Calculated properties

Task: estimate the MACE-MPA-0 (machine-learned potential) result for NbCoGe (P63mc).
Answer: elastic constant C44 89.11 GPa, Poisson's ratio (Hill average) 0.340, longitudinal speed of sound in a polycrystal 6.016 km/s, transverse speed of sound in a polycrystal 2.963 km/s and elastic Debye temperature 405.0 K

Task: estimate the GGA-PBEsol result for V2WB6 (P6/mmm).
Answer: elastic constant C44 203.6 GPa, Poisson's ratio (Hill average) 0.224, longitudinal speed of sound in a polycrystal 8.646 km/s, transverse speed of sound in a polycrystal 5.159 km/s and elastic Debye temperature 847.5 K

Q: What does MACE-MPA-0 (machine-learned potential) give for CaIr2In7 (I4/mmm)?
A: The elastic constant C44 is 28.45 GPa, the Poisson's ratio (Hill average) is 0.299, the longitudinal speed of sound in a polycrystal is 3.266 km/s, the transverse speed of sound in a polycrystal is 1.750 km/s and the elastic Debye temperature is 202.9 K.

Task: estimate the SevenNet-l3i5 (machine-learned potential) result for CoCu2 (I4/mmm).
Answer: elastic constant C44 88.52 GPa and Poisson's ratio (Hill average) 0.372

Q: What does SevenNet-0 (machine-learned potential) give for Ir5CuAl4 (P4/mmm)?
A: The elastic constant C44 is 69.79 GPa, the Poisson's ratio (Hill average) is 0.428, the longitudinal speed of sound in a polycrystal is 4.726 km/s, the transverse speed of sound in a polycrystal is 1.674 km/s and the elastic Debye temperature is 236.7 K.

Q: What does GGA-PBEsol give for NaMg2AlSe4 (I-42m)?
A: The elastic constant C44 is 20.55 GPa, the highest zone-centre vibration of the computed cell is 359.8 cm⁻¹, the Poisson's ratio (Hill average) is 0.366, the longitudinal speed of sound in a polycrystal is 4.038 km/s, the transverse speed of sound in a polycrystal is 1.858 km/s and the elastic Debye temperature is 210.1 K.

Task: estimate the MACE-MPA-0+D3(BJ) (machine-learned potential) result for GaSiO3 (P-31m).
Answer: elastic constant C44 32.37 GPa, Poisson's ratio (Hill average) 0.305, longitudinal speed of sound in a polycrystal 7.457 km/s, transverse speed of sound in a polycrystal 3.951 km/s and elastic Debye temperature 581.0 K

Task: estimate the DFT-LDA result for CaGa2SnO6 (R-3).
Answer: elastic constant C44 40.91 GPa, highest zone-centre vibration of the computed cell 600.6 cm⁻¹, Poisson's ratio (Hill average) 0.274, longitudinal speed of sound in a polycrystal 6.316 km/s, transverse speed of sound in a polycrystal 3.524 km/s and elastic Debye temperature 501.3 K

Q: What does PET-OMAD-S (machine-learned potential) give for SrPdSn (P-62m)?
A: The elastic constant C44 is 38.26 GPa, the highest zone-centre vibration of the computed cell is 163.2 cm⁻¹, the Poisson's ratio (Hill average) is 0.304, the longitudinal speed of sound in a polycrystal is 3.749 km/s, the transverse speed of sound in a polycrystal is 1.988 km/s and the elastic Debye temperature is 230.4 K.

Q: What does SevenNet-l3i5 (machine-learned potential) give for RuCo2Cu (R3m)?
A: The elastic constant C44 is 40.18 GPa and the Poisson's ratio (Hill average) is 0.365.

Task: estimate the PET-OMAD-S (machine-learned potential) result for CaZr4Zn5 (P4/mmm).
Answer: elastic constant C44 55.28 GPa, Poisson's ratio (Hill average) 0.334, longitudinal speed of sound in a polycrystal 4.506 km/s, transverse speed of sound in a polycrystal 2.248 km/s and elastic Debye temperature 282.9 K

Task: estimate the PET-MAD-S 1.6 (machine-learned potential) result for Pb4MgSe5 (I4).
Answer: elastic constant C44 12.90 GPa, highest zone-centre vibration of the computed cell 189.0 cm⁻¹, Poisson's ratio (Hill average) 0.280, longitudinal speed of sound in a polycrystal 3.168 km/s, transverse speed of sound in a polycrystal 1.751 km/s and elastic Debye temperature 191.2 K

Task: estimate the MACE-MPA-0 (machine-learned potential) result for La2GaTe (R-3m).
Answer: elastic constant C44 34.86 GPa, Poisson's ratio (Hill average) 0.317, longitudinal speed of sound in a polycrystal 3.377 km/s, transverse speed of sound in a polycrystal 1.747 km/s and elastic Debye temperature 181.9 K

Task: estimate the GGA-PBEsol result for LiNbO3-type ZnSnO3 (R3c).
Answer: elastic constant C44 71.02 GPa, Poisson's ratio (Hill average) 0.317, longitudinal speed of sound in a polycrystal 6.457 km/s, transverse speed of sound in a polycrystal 3.345 km/s and elastic Debye temperature 497.2 K

Q: What does MACE-MPA-0 (machine-learned potential) give for Sc3Zn4Sn2 (P-62m)?
A: The elastic constant C44 is 58.27 GPa, the highest zone-centre vibration of the computed cell is 216.4 cm⁻¹, the Poisson's ratio (Hill average) is 0.276, the longitudinal speed of sound in a polycrystal is 4.611 km/s, the transverse speed of sound in a polycrystal is 2.566 km/s and the elastic Debye temperature is 316.3 K.

Task: estimate the EAM (force field) result for Ti2Ni2Al (P4/mbm).
Answer: elastic constant C44 59.55 GPa, Poisson's ratio (Hill average) 0.391, longitudinal speed of sound in a polycrystal 4.801 km/s, transverse speed of sound in a polycrystal 2.029 km/s and elastic Debye temperature 274.0 K